Calculated properties

With PBEsol, we obtain for grain boundary self-diffusion along the (11-24)[1-100] symmetric tilt boundary in hcp Ru (remark: the same calculation in r2SCAN missed its lab check) a vacancy migration barrier along [1-100] (Ru vacancy) of 1.75 eV, a vacancy migration barrier along [22-4-3] (Ru vacancy) of 1.43 eV, an E_m^SIA along [1-100] for Ru of 2.07 eV and an E_m^SIA along [22-4-3] for Ru of 1.43 eV. With RPBE, we obtain for Ru self-diffusion along the coincidence interface of Ru(0001) with N-terminated WC-type TaN(0001) (commensurate 16:13 interface supercell, rotated 13.9°, TaN strained 2.2%/2.2%) (remark: the same calculation in r2SCAN missed its lab check; an idealized interface) a vacancy migration barrier along [2-1-10] (Ru vacancy) of 1.78 eV, a vacancy migration barrier along [01-10] (Ru vacancy) of 1.78 eV, an E_m^SIA along [2-1-10] for Ru of 1.05 eV and an E_m^SIA along [01-10] for Ru of 1.05 eV.